DFT results

Li2TaVO6 (R3) by hybrid DFT (HSE06) → calculated minimum direct energy gap 3.98 eV, calculated band gap with SOC 3.85 eV
TiSi2O6 (C2/c) by hybrid DFT (HSE06) → calculated minimum direct energy gap 5.25 eV